DFT results

YPdZn (space group P-62m), r2SCAN structure by PBEsol + Boltzmann transport with a constant mean free path (remark: not checked against measurements) => transverse orbital magnetoresistance Δρ/ρ (averaged over three axes, with field times mean free path at 100 T nm) 3.2 %, transverse orbital magnetoresistance Δρ/ρ (averaged over three axes, with field times mean free path at 1000 T nm) 63 %, longitudinal orbital magnetoresistance Δρ/ρ (averaged over three axes, with field times mean free path at 100 T nm) 1.9 %, longitudinal orbital magnetoresistance Δρ/ρ (averaged over three axes, with field times mean free path at 1000 T nm) 30 %
decomposition of surface-bound SiH3Cl to surface-bound SiH2Cl and hydrogen adatom on Mo(110) by harmonic transition-state theory on rev-vdW-DF2 (remark: this method missed its lab check on barriers; it probably has a faster way to split; no saddle, as the path falls straight to the products) => log10 of the forward rate constant in s⁻¹ (200 °C) 12.3, log10 of the forward rate constant in s⁻¹ (300 °C) 12.4, log10 of the forward rate constant in s⁻¹ (400 °C) 12.5, log10 of the backward rate constant in s⁻¹ (300 °C, per site at unit coverages) 8.2, log10 of the reaction probability per collision from the gas (300 °C) 0.0
ZrN (space group #225), neutral missing N atom, reference state for the removed atom: pure N by DFT (r2SCAN) (remark: not checked against measurements) => defect formation energy 3.42 eV
Mo(C6H6)(CO)3(s), crystal of discrete molecules packed in P21/m, 2 f.u. in the primitive cell by r²SCAN-D4//rev-vdW-DF2 (remark: the same calculation in rev-vdW-DF2 missed its lab check on differences between like compounds) => static sublimation energy (no vibrations) 107.4 kJ/mol, sublimation enthalpy at 298 K 100.4 kJ/mol, D4 dispersion part of the static sublimation energy 48.3 kJ/mol
hydroxylated m-ZrO2(-111) with 4.5 bridging OH/nm², reaction O-H* + Mo(NtBu)2(NMe2)2 → O-Mo(NtBu)2(NMe2)* + HNMe2 (Mo(NtBu)2(NMe2)2 = bis(tert-butylimido)bis(dimethylamido)molybdenum), lateral cell area: 1.33 nm² by optB88-vdW//r²SCAN+rVV10 (remark: r2SCAN+rVV10 missed its lab check on barriers; a lower path may exist; includes a rearrangement of the surface) => activation barrier (from the adsorbed state) 0.56 eV
reaction O2* → 2 O* on Si-terminated hexagonal MoSi2(10-11) by rev-vdW-DF2 (remark: it probably has a faster way to split) => O-O distance in the transition state (breaking bond) 1.62 Å, magnitude of the transition state's imaginary frequency (rigid slab) 349 cm-1, net Bader charge on the adsorbate in the transition state -1.76 e, zero-point correction to the forward barrier -0.03 eV
SiH2N(CH3)2* → SiHN(CH3)2* + H* on Co/Si-terminated CoSi(100) by harmonic transition-state theory on rev-vdW-DF2 (remark: this method missed its lab check on barriers) => log10 of the forward rate constant in s⁻¹ (200 °C) 9.6, log10 of the forward rate constant in s⁻¹ (300 °C) 10.3, log10 of the forward rate constant in s⁻¹ (400 °C) 10.8, log10 of the backward rate constant in s⁻¹ (300 °C, per site at unit coverages) 12.6
regular network O atom close to the interface of amorphous Al2O3 on amorphous InGa3Zn2O8, 5.1 Å into the amorphous Al2O3 from interface 2, total charge +1, reaction: O-H → H on another O, sought towards the channel's middle by DFT (r2SCAN) (remark: one path at one site in one model; only H's modes are counted; not checked against measurements) => zero-point correction to the forward barrier (with hydrogen) -0.115 eV, zero-point correction to the forward barrier (with deuterium) -0.082 eV, zero-point correction to the reverse barrier (with hydrogen) -0.106 eV, zero-point correction to the reverse barrier (with deuterium) -0.075 eV, zero-point correction to the reaction energy (with hydrogen) -0.009 eV, zero-point correction to the reaction energy (with deuterium) -0.007 eV
gaseous V(NMe2)4⁻, triplet, anion of: tetrakis(dimethylamido)vanadium by ωB97X-D3(BJ) => zero-point energy 8.793 eV
bare NiAl(110) surface, C atom (in CH3Zn; bonded to 3 H and Zn) of reacted ZnMe2 (split into CH3Zn (on Al and Ni) and CH3 (on Al and Ni)), surface coverage 1.08 nm⁻² by r²SCAN ΔSCF on r²SCAN+rVV10 geometries (remark: not checked against measurements; other products may be lower; the hole is probably overscreened in this small cell) => core-level C 1s binding-energy shift (relative to C bonded to 3 H and Zn in gaseous ZnMe2, after adding the adsorbate-free surface's work function) -1.56 eV, final-state (screening) part of the C 1s shift (relative to C bonded to 3 H and Zn in gaseous ZnMe2, after adding the adsorbate-free surface's work function) -2.05 eV
gas-phase dissociation AlMe2(NiPr2)⁻ → AlMe2 + NiPr2⁻ by ωB97M-V//ωB97X-D3(BJ) (remark: not checked against measurements; the ion is at best metastable) => dissociation energy at 0 K 3.01 eV
the aqueous equilibrium [TeO(OH)5]⁻ + C3H4O4 ⇌ [Te(C3H2O4)(OH)5]⁻ + H2O, ligand, in any protonation state: malonate by PBE0-D3(BJ)/SMD//B3LYP-D4 with no outer waters (remark: not checked against measurements, and ωB97M-V/SMD's mean absolute error on binding constants is 8.1 log units) => log10 of the equilibrium constant at 25 °C 3.0
H-passivated Si(111) (one H per top-layer Si) after substitution of F for H at 5.2 nm⁻², recoil ejection of F from the surface, topmost F, bonded to 1 surface Si atom, initial velocity along the outward normal, 1.15 nm² supercell, T = 0 K by PBEsol on r²SCAN geometries (remark: the same calculation in r2SCAN missed its lab check on differences between elements' cohesive energies) => frozen-atom removal energy (to take neutral F far away with every atom frozen) 6.14 eV
amorphous TiO2 with 4.1 OH/nm², reaction O-H* + MoOCl4 → O-MoOCl3* + HCl, lateral cell area: 1.46 nm² by r²SCAN+rVV10 (remark: not checked against measurements; one patch of a glass that a learned potential made) => reaction energy (from the separated reactants to the adsorbed products) -1.31 eV, reaction energy (from the separated reactants to the separated products) -0.86 eV, desorption energy of the gaseous product 0.45 eV
amorphous Al2O3 with 7.2 OH/nm², reaction MoCl5 → MoCl4* + Cl* at a full inhibitor layer of trichloro(propyl)silane (bound by Si(nPr)Cl3 + H* → SiC3H7Cl2* + HCl; 2.7 per nm²), 1.11 nm² supercell, gas pressure 10 Pa by transition-state theory on rev-vdW-DF2//r²SCAN+rVV10 (remark: not checked against measurements; from a constrained structure, not a true saddle; one patch of a glass that a learned potential made; the slab has a lower form; with estimated vibrations) => log10 of the rate constant of the reaction from the adsorbed state in s⁻¹ (400 °C) -1.2
dissociative electron capture by gaseous GeCl2(CO) to form the GeCl2⁻ anion and neutral CO by B2GP-PLYP-D3(BJ)//ωB97X-D3(BJ) (remark: not checked against measurements) => thermochemical threshold energy at 0 K -1.28 eV
clean (110) facet of W, reaction [C4H7O]* + Hf(NEtMe)4 → NEtMe* + [C4H7O]Hf(NEtMe)3* (Hf(NEtMe)4 = tetrakis(ethylmethylamido)hafnium) at a full inhibitor layer of butanal (bound by butanal → C4H7O* + ½ H2; 4.0 per nm²), less one molecule per cell,, lateral cell area: 1.48 nm² by optB88-vdW//r²SCAN+rVV10 (remark: not checked against measurements; from a constrained structure, not a true saddle) => transition-state energy (relative to the separated reactants) 1.23 eV, activation barrier (from the adsorbed state) 2.58 eV
isolated Nb⁰–Tc⁰ atom pair, collision treated classically, repulsive wall only, lowest state found, as a function of relative translational energy by scalar-relativistic MP2 (remark: not checked against measurements; less sure, as one determinant describes the pair poorly; far from CCSD(T), as second order isn't enough) => momentum-transfer cross section (at 100 eV) 4.30 Å², momentum-transfer cross section (at 300 eV) 2.96 Å², momentum-transfer cross section (at 1000 eV) 1.74 Å², momentum-transfer cross section (at 3000 eV) 0.917 Å²
interstitial molecular O2 in amorphous In-Ga-Zn-O with In:Ga:Zn of 1:3:6, adjacent to a void, where the charge 0 state is a triplet O2 molecule with no metal bound to either O by HISS (remark: a learned potential made the glass; not checked against measurements, and a related check on crystals missed; one site in one model; includes a lasting rearrangement of the glass) => transition level below conduction band (0/-2) 1.82 eV, transition level below conduction band (-1/-2) 2.12 eV
Rb (space group #229), r2SCAN lattice parameters and atomic positions by LAK + Boltzmann transport with a constant mean free path (remark: the same calculation in r2SCAN missed its lab check) => apparent carrier density from the size of the mean Hall coefficient at 295 K 1.05 ×10²² cm⁻³, Hall mobility at 295 K per nm of mean free path 2.24 cm²/(V s)
gas-phase reaction WBr5 → WBr4 + Br by a collision-limit estimate on PBE0-D3(BJ) (remark: not checked against measurements; spin-orbit coupling is treated only roughly) => log10 of an upper bound on the high-pressure rate constant in s⁻¹ (200 °C) -5.2, log10 of an upper bound on the high-pressure rate constant in s⁻¹ (300 °C) -1.5, log10 of an upper bound on the high-pressure rate constant in s⁻¹ (400 °C) 1.1
Hf2Si2O5N2 in the amorphous state, reaction Hf-O + H2O → Hf-OH + H-O of one molecule with one Hf-O bond, one representative reaction site, r(Hf–O) = 2.11 Å, first shell of attacked Hf: 4 O + 2 N, of leaving O: 1 Si + 2 Hf, at 97° and 100° from the O–Hf bond by transition-state theory on r²SCAN+rVV10 (remark: not checked against measurements; a learned potential made the glass; other bonds change too; includes the molecule's move from another atom, where it may react more easily; rough, as the saddle's unstable mode wasn't resolved; the attacked bond doesn't fully break; a higher saddle may lie on the way; no tunnelling or back reaction) => log10 of the prefactor in s⁻¹ (including the zero-point term, 25 °C) 13.0, log10 of the prefactor in s⁻¹ (including the zero-point term, 400 °C) 12.8, log10 of the prefactor in s⁻¹ (including the zero-point term, 900 °C) 12.7
monoclinic HfO2 (space group P21/c), Si on Hf's site next to Sr on Hf's site, charge -2, C1 symmetry, local vibrational mode: the highest of 3, mainly a stretch of O-Si by DFT (r2SCAN) (remark: its lab check passed, but had no case like this) => isotope shift of the harmonic wavenumber (³⁰Si in place of ²⁸Si at the defect's Si) -5.8 cm-1, isotope shift of the harmonic wavenumber (¹⁸O in place of ¹⁶O at an O 1.62 Å from the defect's Si) -41.6 cm-1
amorphous SiO2 with 4.1 OH/nm², reaction [C2H3O2]* + Hf(OiPr)4 → OiPr* + [C2H3O2]Hf(OiPr)3 (Hf(OiPr)4 = tetraisopropoxohafnium) at a full inhibitor layer of acetic acid (bound by AcOH + OH* → C2H3O2* + H2O; 3.4 per nm²), less one molecule per cell,, lateral cell area: 1.45 nm² by r²SCAN+rVV10 (remark: an unconfirmed saddle; one patch of a glass that a learned potential made; the slab has a lower form) => reacting Hf-O distance at the transition state (shorter of two) 2.36 Å, reacting Hf-O distance at the transition state (longer of two) 3.53 Å, reacting O-Si distance at the transition state (shorter of two) 1.67 Å, reacting O-Si distance at the transition state (longer of two) 2.33 Å